First-principles data

Within DD-r2SCANH with spin-orbit coupling, olivine-type Mg$_2$GeS$_4$ is found to have an excess of the least direct gap over the band gap by DD-r2SCANH of 0.13 eV.
Within DD-r2SCANH with spin-orbit coupling, MgHgAuAlO$_4$ in P2/m, monoclinic is found to have an excess of the least direct gap over the band gap by DD-r2SCANH of 0.19 eV.
Ca$_2$Mg(CO$_3$)$_3$ in P2$_1$2$_1$2$_1$, orthorhombic was studied in DD-r2SCANH, where its excess of the least direct gap over the band gap by DD-r2SCANH equals 0.01 eV.
W2TeSe3 in P3m1 was studied in DD-r2SCANH with spin-orbit coupling, where its excess of the least direct gap over the band gap by DD-r2SCANH equals 0.02 eV.
BeGaAsTe in R3m, rhombohedral was studied in DD-r2SCANH with spin-orbit coupling, where its excess of the least direct gap over the band gap by DD-r2SCANH equals 0.00 eV.
KCu$_3$S$_2$ in P-3m1, trigonal was studied in DD-r2SCANH with spin-orbit coupling, where its excess of the least direct gap over the band gap by DD-r2SCANH equals 0.34 eV.
Within DD-r2SCANH with spin-orbit coupling, InGaSe$_2$S in Cmc2$_1$, orthorhombic is found to have an excess of the least direct gap over the band gap by DD-r2SCANH of 0.01 eV.
Cs$_5$TlSc$_2$(BO$_3$)$_4$ in P-1, triclinic was studied in DD-r2SCANH with spin-orbit coupling, where its excess of the least direct gap over the band gap by DD-r2SCANH equals 0.08 eV.
Within DD-r2SCANH with spin-orbit coupling, Cs$_3$Al$_3$OSe$_4$S in P2$_1$/c, monoclinic is found to have an excess of the least direct gap over the band gap by DD-r2SCANH of 0.05 eV.
tetragonal PbTiO$_3$ in P4mm, tetragonal was studied in DD-r2SCANH with spin-orbit coupling, where its excess of the least direct gap over the band gap by DD-r2SCANH equals 0.80 eV.
Within DD-r2SCANH with spin-orbit coupling, AgAl3Sb2Te2 in P-4m2 is found to have an excess of the least direct gap over the band gap by DD-r2SCANH of 0.00 eV.
Within DD-r2SCANH with spin-orbit coupling, YHfOF5 in Pmc21 is found to have an excess of the least direct gap over the band gap by DD-r2SCANH of 0.04 eV.